an O vacancy in a stack of amorphous HfO2 between TiN(001) electrodes with 5.2 more O per nm² (5.6 Å from the electrode's outer plane at interface 2, in the amorphous HfO2, at a site bonded to 3 Hf, 8.6×10¹³ per cm²) was studied in DFT (r2SCAN) (remark: one site in one model; the defect moves or rebonds away from this site; includes another atom's leaving its site), where its defect charge state in electronic equilibrium with the electrode equals 2 e, its Bader electron transfer from the defect to the electrode equals 0.62 and its shortest Hf–Hf interatomic distance across the vacancy equals 3.34 Å.
oxygen vacancy in TiN(001)/m-ZrO2(010)/TiN(001) stack with 5.5 extra O atoms per nm² (in m-ZrO2, 4.6 Å from the outermost atomic plane of the electrode at interface 1, coordinated by 3 Zr, 9.2×10¹³ cm⁻²) was studied in hybrid DFT (HSE06) (remark: one site in one model), where its defect charge state in electronic equilibrium with the electrode equals 2 e, its Bader electron transfer from the defect to the electrode equals 0.98 and its shortest Zr–Zr interatomic distance across the vacancy equals 3.60 Å.
an O vacancy in an Ru(0001)/amorphous SiO2/Ru(0001) stack with 1.1 more O per nm² (within the amorphous SiO2 layer, d = 10.3 Å from the electrode's outermost plane, interface 2, 2 Si neighbours, 10.5×10¹³ cm^-2) was studied in DFT (r2SCAN) (remark: one site in one model), where its defect charge state in electronic equilibrium with the electrode equals 0.00 e, its Bader electron transfer from the defect to the electrode equals 0.00 and its shortest Si–Si interatomic distance across the vacancy equals 2.40 Å.